Simulation summary

* a-InGaZnO (In:Ga:Zn = 10:1:1), In atom (bonded to 5 O and 1 H; to 6 O without the defect; 2.04 Å from the defect) at an O vacancy holding two H (charge +2; as one H on metal and a hydroxyl; the missing O was bonded to 3 In; nearest metals In at 1.8 Å, In at 2.3 Å, In at 2.3 Å, In at 3.2 Å and In at 3.6 Å): LAK on r²SCAN geometries (remark: such values missed their lab check, which had only other elements; a learned potential made the glass) quadrupole coupling constant C_Q of ¹¹⁵In -160 MHz
* a-InGaZnO (In:Ga:Zn = 2:1:1), In atom (bonded to 5 O at 2.07 to 2.16 Å), pristine structure from quench run 6: LAK on r²SCAN geometries (remark: such values missed their lab check, which had only other elements; a learned potential made the glass) quadrupole coupling constant C_Q of ¹¹⁵In 195 MHz
* amorphous In-Zn-O with In:Zn = 5:1, In atom (bonded to 6 O at 2.05 to 2.59 Å), pristine structure from quench run 1: r2SCAN (remark: such values missed their lab check, which had only other elements; a learned potential made the glass) quadrupole coupling constant C_Q of ¹¹⁵In 251 MHz, asymmetry ηQ of the quadrupole coupling tensor 0.68
* underdense amorphous InGaZnO₄ of density 5.24 g/cm³, In atom (bonded to 4 O; 3.94 Å from the defect) at an O vacancy holding two H (charge 0; as two H on metals; the missing O was bonded to 2 Ga and 2 Zn; nearest metals Ga at 1.8 Å, Zn at 2.1 Å, Ga at 2.7 Å, Zn at 2.7 Å and Zn at 3.6 Å): HSE06 on r²SCAN geometries (remark: such values missed their lab check, which had only other elements; a learned potential made the glass; includes a lasting rearrangement of the glass; the sign means little, as η is near 1) quadrupole coupling constant C_Q of ¹¹⁵In -402 MHz